Calculated properties

Q: What does PBEsol ΔSCF on r²SCAN+rVV10 geometries give for an F atom (bonded to S; 2.4 Å above the adsorbate-free surface's top heavy atom; one of 2 alike) of intact adsorbed SF4 on hydroxylated (-111) face of monoclinic-phase HfO2 bearing 2.3 terminal and 2.3 bridging OH groups per square nanometer (coverage 0.76 per nm²) (remark: not checked against measurements; partly dissociated, with a bond stretched by over 18%; at best metastable, as a reacted form is lower)?
A: The F 1s chemical shift referenced to gas-phase SF4, mean of 2 F bonded to S is -1.11 eV.

Q: What does r²SCAN ΔSCF on r²SCAN+rVV10 geometries give for an F atom (bonded to Si of the surface) of reacted hexafluorobutadiene (split into C4F5 (on Si) and F (on Si)) on Si(100)-2×1 surface saturated with H–Si–Si–OH dimers, all oriented the same way within a row (coverage 0.85 per nm²) (remark: not checked against measurements; the surface is metastable, as it has a lower form; other products may be lower)?
A: The F 1s chemical shift referenced to F bonded to C in gas-phase C4F6 (F–C 1.35 Å) is -3.53 eV, the initial-state part of the F 1s shift (relative to F bonded to C in gaseous C4F6, F-C 1.35 Å) is -1.42 eV and the final-state (screening) part of the F 1s shift (relative to F bonded to C in gaseous C4F6, F-C 1.35 Å) is -2.11 eV.

Task: estimate the r²SCAN ΔSCF result for a Hf_In-F_i pair in bixbyite In2O3 (charge 0, on the In site with 6 O at 2.13 to 2.23 Å, atom: F with 1 Hf at 2.10 Å, 2 In at 2.21 to 2.27 Å and 6 O at 2.35 to 2.69 Å, part of the defect) (remark: such values missed their lab check, which had only other elements).
Answer: F 1s binding energy minus that of fluorine substituting for oxygen in charge state +1 -1.20 eV, initial-state component of the F 1s XPS chemical shift, referenced to fluorine substituting for oxygen in the +1 charge state -1.44 eV and F 1s XPS shift due to final-state effects (referenced to fluorine substituting for oxygen in the +1 charge state) 0.24 eV

Task: estimate the RPBE ΔSCF on r²SCAN+rVV10 geometries result for an F atom (in C4F5; bonded to C, and to Ru of the surface) of reacted hexafluorobutadiene (split into F (on Ru) and C4F5 (on O and Ru)) on O-precovered Ru(0001) (0.25 ML, hcp sites, 2×2) (coverage 0.99 per nm²) (remark: not checked against measurements; other products may be lower).
Answer: E_B(F 1s) plus adsorbate-free surface work function, minus E_B of F bonded to C in gaseous C4F6 (F–C 1.31 Å) -4.20 eV